DFT results

We ran PBEsol on a Li$_{2}$BaAu$_{3}$(130) slab (Cmcm, orthorhombic) and found that its surface energy γ is 0.66 J/m2.

When LiSr$_{2}$NH$_{2}$ (Pnma, orthorhombic) is calculated with r2SCAN, the E$_{form}$ is -0.62 eV/atom.

We ran r2SCAN, averaged at 300 K, over all directions on MgSn(BO3)2 (R-3) and found that its mean hole effective mass m$_{h}$* is 3.42 m₀.

When NiNb$_{4}$S$_{8}$ (P6$_{3}$/mmc, hexagonal) is calculated with r2SCAN, the maximum atomic magnetic moment μ$_{max}$ is 1.23 μB, the spontaneous magnetization is 0.09 T, the magnitude of the spin polarization at the Fermi level is 7 % and the energy of the lowest non-ferromagnetic order relative to the ferromagnetic state is 29 meV per magnetic atom.

We ran r2SCAN on a neutral vacant Cu site (VCu) in Cu$_{7}$Ag (Pmmm, orthorhombic) (Cu-rich) and found that its E$_{form}$ is 0.77 eV.

We ran r2SCAN on HfGa$_{26}$As$_{27}$ (F$\bar{4}$3m, cubic) and found that its maximum atomic magnetic moment μ$_{max}$ is 0.30 μB, its spontaneous magnetization is 0.01 T, its magnitude of the spin polarization at the Fermi level is 91 % and its energy of the lowest non-ferromagnetic order relative to the ferromagnetic state is 16 meV per magnetic atom.

When Ca$_{2}$Bi$_{2}$O$_{5}$ (P$\bar{1}$, triclinic) is calculated with HSE06, the calculated band gap E$_{g}$ is 3.75 eV.

When the (013) surface of Mo3Mn3B4 (Amm2) is calculated with r2SCAN, the surface energy γ is 2.98 J/m2.

We ran r2SCAN on Ca4TeS3 (Pm-3m) and found that its theoretical density is 3.11 g/cm^3, its decomposition energy ΔE$_{d}$ (compound minus competing phases) is 100 meV atom⁻¹ and its atomisation energy per atom is 4.66 eV/atom.

We ran RPBE on a Pd$_{5}$B(100) slab (P2$_{1}$/c, monoclinic) and found that its work function is 4.58 eV.

When Rh$_{2}$SnAs (P2$_{1}$/c, monoclinic) is calculated with r2SCAN, the theoretical density is 9.83 g/cm^3, the decomposition energy ΔE$_{d}$ (compound minus competing phases) is -62 meV atom⁻¹, the atomisation energy per atom is 4.83 eV/atom and the density of states at the Fermi level is 0.18 per eV per atom.

We ran r2SCAN on a calcite lutetium orthoborate(10$\bar{1}$7) slab and found that its surface energy γ is 1.20 J/m2.